formula; case; method; remark; gas pressure at 25 °C as log₁₀(p/bar); gas pressure at 100 °C as log₁₀(p/bar); gas pressure at 400 °C as log₁₀(p/bar)
additional Cl atom in a-Ti35Al15N50; mean over cells, most stable site half filled in equilibrium with ideal Cl2 gas; PBEsol on rescaled r²SCAN geometries; "not checked against measurements; the glass itself settled at a site, which makes this unsure; a cell of the glass isn't fully settled; a most stable site has a host atom moved to another place, and a lower one may have been missed; a site's energy may be too low, if the glass itself settled; a learned potential made the glass"; -56.5; -43.3; -20.0
additional O atom in a-Ti47N33O20; mean over cells, most stable site half filled in equilibrium with ideal triplet O2 gas; RPBE on rescaled r²SCAN geometries; "not checked against measurements; the glass itself settled at a site, which makes this unsure; a cell of the glass isn't fully settled; a most stable site has a host atom moved to another place, and a lower one may have been missed; a learned potential made the glass"; -131.0; -102.7; -52.8